crystal & space group & system & method & remark & result \\
\hline
beta-HfMo2O8 & C2/c & +3% uniaxial strain along [100] & PET-OMat-S (machine-learned potential) & - & wavenumber of the lowest-lying optical phonon at the Brillouin zone centre (negative if imaginary) 62.18 cm^-1 \\
Sr4Ti3O10 & I4/mmm & -0.5% biaxial strain in the (001) plane & r²SCAN+D3(BJ) & - & energy difference ΔE with respect to the unstrained lattice 0.686 meV per atom; mean in-plane stress (negative in compression) -1.776 GPa \\
MgCd4Se2Te3 & R3m & - & DFT-LDA & doubtful: the gap is so narrow that the bands may be inverted & CBM effective mass 0.06 m₀ \\
Cd3GeN & Pm-3m & - & PET-OMat-S (machine-learned potential) & - & wavenumber of the lowest-lying optical phonon at the Brillouin zone centre (negative if imaginary) -37.40 cm^-1 \\
MgO & - & +0.75% [111] uniaxial strain & rSCAN & - & energy difference ΔE with respect to the unstrained lattice 0.591 meV per atom; longitudinal stress in uniaxial tension (+) or compression (−) 2.664 GPa \\
B2 CuSc & - & - & DFT (PBEsol) & - & DOS near E$_{F}$ (about ±0.4 eV) 0.832 states/eV per atom; Hill-averaged shear modulus G$_{H}$ 45.55 GPa; VRH-averaged elastic modulus E 118.3 GPa; second-order elastic constant C$_{11}$ 145.8 GPa; second-order elastic constant C$_{12}$ 73.98 GPa; second-order elastic constant C$_{44}$ 53.40 GPa \\
AgInTe$_{2}$ & R3m, no. 160 & - & DFT-LDA & - & DOS near E$_{F}$ (about ±0.2 eV) 0.194 states/eV per atom; average electron speed at the Fermi level 3.452 10⁵ m/s \\
CuSiZn$_{4}$ & P4/mmm, no. 123 & - & DFT (PBEsol) & - & heat of formation 0.09 eV/atom \\
Rh$_{2}$Ru$_{4}$TaTi & P4/mmm, no. 123 & - & r2SCAN meta-GGA & - & heat of formation -0.36 eV/atom \\
CaMg$_{3}$N$_{6}$Sb$_{2}$ & P1, no. 1 & - & DFT (PBEsol) & - & θ$_{D}$^el 468.3 K \\
Ga3Al4P6As & R3m & on the lattice of Ga3Al4P6Sb & HSE06 hybrid DFT & - & calculated band-gap energy 1.90 eV \\
MgNSr$_{3}$ & Pm$\bar{3}$m, no. 221 & - & DFT (PBEsol) & - & heat of formation -0.34 eV/atom \\